Computed values

At the r2SCAN level, a Ga atom (neighbours O at 1.86, 1.87, 1.88 and 1.88 Å; nearest metal Ga at 2.68 Å; 2.51 Å from the defect) at an O vacancy (charge +2; the missing O was bonded to 2 Ga and 1 Zn; nearest metals Ga at 2.5 Å, Ga at 2.9 Å, Zn at 3.0 Å, Ga at 3.6 Å and In at 3.8 Å) in low-density amorphous InGaZnO₄ (4.75 g/cm³) (remark: not checked against measurements; a learned potential made the glass; without the cell's charged background, about 0.2 eV higher per unit of positive charge; with the core hole its sign may differ) shows an initial-state Ga 1s binding-energy shift (relative to its element's mean in the defect-free film) of 0.71 eV and an initial-state Ga 1s binding-energy shift (relative to the same atom without the defect) of 1.04 eV.